Calculated properties

The (001) facet of BaLa₃SbSi₃O₁₃ (P2₁) was studied in DFT (r2SCAN), where its surface energy equals 1.06 J/m².
Within r²SCAN0, Ca₉Hg₁₁O₂₀ (P1̄) is found to have a volume of 18.1 Å³ per atom.
Cs₂Cd₃Te₄ (Pnma) (temperature: 300) was studied in Boltzmann equation in r²SCAN+rVV10, where its mean lattice thermal conductivity at 300 K by the Boltzmann equation in r2SCAN equals 0.35 W/(m K), its lattice thermal conductivity in its worst direction at 300 K by the Boltzmann equation in r2SCAN equals 0.26 W/(m K), its ratio of the best direction's lattice thermal conductivity to the worst's at 300 K by the Boltzmann equation in r2SCAN equals 1.59, its mean width of the phonons, as a share of their frequency, in r2SCAN with dispersion forces at 300 K equals 4.8 % and its share of the lattice thermal conductivity that is tunnelling between modes in r2SCAN with dispersion forces at 300 K equals 35 %.
Fe₁₃Ga₃ (Amm2) was studied in DFT (r2SCAN), where its largest atomic moment equals 2.79 μB, its magnetisation equals 2.03 T, its size of the spin polarisation at Fermi level equals 43 % and its lead of parallel spins over the best other order equals 108 meV per magnetic atom.